Calculated properties

an O vacancy near the interface of Al2O3 on In-terminated InP(001), 0.1 Å into the amorphous Al2O3 from interface 1, the upper cation-terminated (001) face of InP against Al2O3, total charge 0, reaction: the O vacancy + H2 → 2 H on its cations | r²SCAN (remark: one path at one site in one model; the products have a lower arrangement; not checked against measurements) | energy of the final state with respect to the neutral site plus free H2: 0.62 eV
vacant oxygen site near the boundary between the HfO2 overlayer and gallium-terminated GaAs(001), 0.1 Å into the GaAs from interface 1, the upper cation-terminated (001) face of GaAs against HfO2, total charge 0, reaction: the O vacancy + H2 → 2 H on its cations | HSE (remark: one path at one site in one model; the products have a lower arrangement; not checked against measurements) | energy of the final state with respect to the neutral site plus free H2: 0.77 eV